{"compound": "Ga2AlAs2Sb", "space_group": "Cm, no. 8", "method": "PBE", "calculated smallest direct gap [eV]": 0.333}
{"compound": "HfSi5N8", "space_group": "R-3m, no. 166", "method": "r2SCAN+rVV10", "calculated smallest direct gap [eV]": 2.429}